Simulation summary

## Hf<sub>3</sub>InIr<sub>6</sub>Mg<sub>2</sub> (Immm, #71)
HSE06 results
density of states within about 0.4 eV of the Fermi level: 0.200 states/eV per atom

## Ru<sub>3</sub>Si<sub>2</sub>Zr (P-3m1, #164)
r2SCAN results
density of states within about 0.4 eV of the Fermi level: 0.177 states/eV per atom
shear modulus (Hill average): 106.1 GPa
Young's modulus (Hill average): 278.5 GPa
highest zone-centre vibration of the computed cell: 287.1 cm⁻¹
energy of mixing from RuSi and RuZr in the Pm-3m structure: -53.98 meV/atom
Poisson's ratio (Hill average): 0.312

## B2 CoAl (Pm-3m)
LDA results
density of states within about 0.4 eV of the Fermi level: 0.509 states/eV per atom

## B<sub>3</sub>CFe<sub>4</sub>Y<sub>4</sub> (I4mm, #107)
PBEsol results
remark: doubtful: it relaxed to a cell whose proportions differ from the given one's by over 8%
density of states within about 0.4 eV of the Fermi level: 0.950 states/eV per atom
spin polarisation near the Fermi level: -16.22 %
shear modulus (Hill average): 48.37 GPa
Young's modulus (Hill average): 119.2 GPa
highest zone-centre vibration of the computed cell: 596.1 cm⁻¹
largest spin moment on one atom: 0.525 μB

## TiNbB4 (Pmmm), 1 + 1 superlattice
AM05 results
density of states within about 0.4 eV of the Fermi level: 0.240 states/eV per atom

## tungsten digermanide (I4/mmm, #139)
HSE06 results
density of states within about 0.4 eV of the Fermi level: 0.147 states/eV per atom

## AsNiZn (F-43m, #216)
r2SCAN results
density of states within about 0.4 eV of the Fermi level: 0.409 states/eV per atom

## TlSe-type GaInSe<sub>2</sub> (I4/mcm, #140)
HSE06 results
density of states within about 0.4 eV of the Fermi level: 0.109 states/eV per atom

## GeSiSn (P-1, #2)
PBEsol results
density of states within about 0.4 eV of the Fermi level: 0.074 states/eV per atom

## MnP-type zirconium monotelluride
optB88-vdW results
density of states within about 0.4 eV of the Fermi level: 0.518 states/eV per atom

## Al<sub>8</sub>CoFeTi<sub>2</sub> (I4/mmm, #139), on the lattice of Mn2FeCoAl8
WC results
density of states within about 0.4 eV of the Fermi level: 0.488 states/eV per atom
spin polarisation near the Fermi level: 10.33 %
largest spin moment on one atom: 0.647 μB

## MnNi<sub>2</sub>Pt<sub>2</sub> (C2/m, #12)
OFR2 results
density of states within about 0.4 eV of the Fermi level: 1.136 states/eV per atom
spin polarisation near the Fermi level: -22.39 %
largest spin moment on one atom: 3.519 μB

## S<sub>2</sub>Ta<sub>3</sub> (I4/mmm, #139)
LDA results
density of states within about 0.4 eV of the Fermi level: 0.542 states/eV per atom

## cadmium diarsenide (P-3m1, #164)
r2SCAN results
density of states within about 0.4 eV of the Fermi level: 0.343 states/eV per atom

## Au<sub>3</sub>Ga<sub>3</sub>S<sub>3</sub>SeTe<sub>2</sub> (P31m, #157)
HSE06+D3(BJ) results
density of states within about 0.4 eV of the Fermi level: 0.295 states/eV per atom

## O<sub>8</sub>RuW<sub>3</sub> (Immm, #71)
SG4 results
density of states within about 0.4 eV of the Fermi level: 0.414 states/eV per atom